{"compound": "Ca₆ZrO₈", "space_group": "Fm3̄m", "method": "SevenNet-0 (machine-learned potential)", "GH [GPa]": 58.94, "Young's modulus E in the Hill approximation [GPa]": 147.3, "single-crystal elastic constant C11 [GPa]": 169.8, "single-crystal elastic constant C12 [GPa]": 61.98, "single-crystal elastic constant C44 [GPa]": 62.54, "Voigt-Reuss-Hill Poisson ratio ν_VRH": 0.249}
{"compound": "Pd₃Pt₃GeSi₂", "space_group": "P6̄", "system": "fixed Pd₃Ni₃GeSi₂ cell", "method": "RPBE", "theoretical band gap [eV]": 0.00}
{"compound": "TaVP2", "space_group": "Imm2", "method": "MACE-MPA-0 (machine-learned potential)", "bulk modulus B0 [GPa]": 202}
{"compound": "NbW₂", "space_group": "I4/mmm", "system": "(001) biaxial strain, ε = +0.8%", "method": "r2SCAN", "density of states within about 0.2 eV of the Fermi energy [states/eV per atom]": 0.401}
{"compound": "SnHfS₂Se₂", "space_group": "P3̄m1", "method": "PBE+D3(BJ)", "theoretical density [g/cm3]": 6.178, "average nearest-neighbor distance [Å]": 2.626, "lattice parameter a [Å]": 3.692, "cell length c [Å]": 11.82, "mean Hf-site bond distance (CN = 6) [Å]": 2.662}
{"compound": "rock salt sodium iodide", "method": "LDA", "theoretical smallest direct gap [eV]": 3.611, "experimental value": "band gap 5.9 eV (300 K, Tl-activated scintillator)"}
{"compound": "LaYGa₂S₆", "space_group": "R32", "system": "under 15 GPa", "method": "HSE06@PBE", "theoretical band gap [eV]": 1.58}
{"compound": "FeSe (iron selenide)", "system": "two-dimensional crystal, -0.8% in-plane biaxial strain", "method": "PBE", "remark": "doubtful; without LO-TO splitting", "highest Γ-point phonon frequency [cm-1]": 334}